Crystal & Symmetry & Case & Method & Remark & Result \\
\hline
nickel & #225 & (110) face, 11.2 Å thick film & DFT-PBE & - & density of states within about 0.2 eV of the Fermi level 1.839 states/eV per atom; spin polarisation near the Fermi level -79.54 %; largest spin moment on one atom 0.761 μB \\
scandium tantalum gallium arsenide (ScTaGa2As2) & #22 & (110) face, 6.6 Å thick film & DFT-PBEsol & - & density of states within about 0.2 eV of the Fermi level 0.373 states/eV per atom \\
Ti2SiGe & Cmmm & (010) surface, 8.6 Å film & DFT-PBEsol & - & density of states within about 0.2 eV of the Fermi level 0.749 states/eV per atom \\
Cr2VTe4 & C2/m & - & DFT-PBEsol & - & density of states within about 0.2 eV of the Fermi level 0.525 states/eV per atom; spin polarisation near the Fermi level 75.14 %; largest spin moment on one atom 3.734 μB \\
Ti2CSi & P21/m & (100) surface, 4.7 Å film & AM05 & - & density of states within about 0.2 eV of the Fermi level 0.527 states/eV per atom \\
intermetallic CuAl4 & #71 & (110) face, 9.0 Å thick film & PW91 & - & density of states within about 0.2 eV of the Fermi level 0.394 states/eV per atom \\
niobium tungsten telluride (NbWTe4) & #8 & freestanding sheet, 1L & DFT (LDA) & - & density of states within about 0.2 eV of the Fermi level 0.689 states/eV per atom \\
gold & #229 & (110) face, 7.0 Å thick film & DFT-PBEsol & - & density of states within about 0.2 eV of the Fermi level 0.323 states/eV per atom \\
tin carbide & #58 & - & DFT-PBE & - & density of states within about 0.2 eV of the Fermi level 0.097 states/eV per atom \\
B32 sodium thallide & - & - & DFT-PBE & - & density of states within about 0.2 eV of the Fermi level 0.417 states/eV per atom; mean Fermi velocity 6.653 10⁵ m/s \\
copper thallium selenide (Cu2TlSe2) & #139 & (100) face, 3.8 Å thick film & DFT-r2SCAN & - & density of states within about 0.2 eV of the Fermi level 0.310 states/eV per atom \\
intermetallic CeSn3 & #221 & (111) face, 5.4 Å thick film & DFT-PBE & doubtful & density of states within about 0.2 eV of the Fermi level 1.974 states/eV per atom \\